Simulation summary

C₃H₆BiN₉O (space group P2₁/c, #14) | r2SCAN+rVV10 | computed single-layer band gap 3.04 eV | computed minimum vertical band gap of the free-standing layer 3.15 eV | computed SOC-included band gap E_g of the monolayer 2.49 eV
ferroelectric orthorhombic zirconia, Zr-site Ce, in the growth regime where the defect forms most readily | r2SCAN with HSE06 band edges (remark: further charges may be stable) | ΔE_f(q = 0) with the Fermi energy at the VBM 0.66 eV | ΔE_f(q = -1) with the Fermi energy at the VBM 4.34 eV
rutile magnesium fluoride, F-site Cl, in the growth regime where the defect forms most readily | r2SCAN with HSE06 band edges | ΔE_f(q = +3) with the Fermi energy at the VBM -1.51 eV | ΔE_f(q = +2) with the Fermi energy at the VBM -1.42 eV | ΔE_f(q = +1) with the Fermi energy at the VBM -0.32 eV | ΔE_f(q = 0) with the Fermi energy at the VBM 1.31 eV
211 MAX phase vanadium aluminum carbide, dilute Ag impurity | DFT (r2SCAN) (remark: it replaces Al; with a chemical potential of -0.67 eV for the replaced atom) | solution energy relative to the elemental solute 0.74 eV